Calculated properties

compound  symmetry  system  method  remark  result
V5Ge3  P63/mcm  -  MS-PBEl  doubtful  net magnetization 0.3 μB per atom
Y$_2$GaAlN$_4$  C2/m  +1% uniaxial strain along [010]  PBEsol  doubtful  average electron effective mass 0.37 m_0
HfZr$_2$SiO$_8$  Pmmn  -  PBEsol  -  lowest photon energy hν with α ≥ 10 μm⁻¹ 4.091 eV; reflectance (589 nm) 14.86 %; index of refraction at 589 nm 2.255; extinction coefficient κ (λ = 589 nm) 0.000; index of refraction at 193 nm 2.164; extinction coefficient κ (λ = 193 nm) 1.050
LaCeCu$_2$Ge$_2$  P$\bar{6}$m2  -  LDA  -  net magnetization 0.1 μB per atom
Co2NiAl  Fm-3m  +1.6% uniaxial strain along [111], other dimensions held  PBEsol  -  orbital magnetic moment of the most magnetic element 0.033 Bohr magnetons; elastic strain energy 3.303 meV/atom; axial stress under uniaxial loading (tensile positive) 6.332 GPa
Pb$_3$Hg$_2$S$_4$Te  Imm2  -  HSE06  -  atomic volume 34 Å^3/atom
BaSrMg$_2$Ag$_2$  Cmcm  -  PET-MAD-S 1.6 (machine-learned potential)  -  atomic volume 30 Å^3/atom
K$_8$NaLi$_3$P$_4$  Imm2  -  HSE06  -  theoretical VBM–CBM gap 1.2 eV